Calculated properties

NbVO5 (niobium vanadium oxide) (Cm), (010) surface, 3.7 Å film | PET-MAD-S 1.6 (machine-learned potential) | γ_surf: 0.6 J/m^2